Calculated properties

We ran r2SCAN+rVV10 on ordered MoSe₀.₇₅Te₁.₂₅ (Pm) (+3% uniaxial strain parallel to [010]) (remark: doubtful: the average over energy may be far from the value at the Fermi level itself, and can even change the other way) and found that its density of electronic states g(E) within roughly 0.4 eV on either side of the Fermi level is 0.321 states/eV per atom.